Computed values

P on Ti sites of the (113) twin boundary in the C54 polymorph of TiSi2, solute density 1.4 per nm², axis labels chosen so that a < b < c
functional: r²SCAN
shortest P–Si interatomic distance: 2.44 angstrom
shortest P–Ti interatomic distance: 2.56 angstrom
net atomic charge of the P solute from Bader analysis: -1.04 e
Δδn (normal expansion, relative to clean GB): 0.00 angstrom